Simulation summary

r2SCAN+rVV10 run on CsHgTe3Y (Cmcm, no. 63) finished: atomic volume = 36.6 Å^3/atom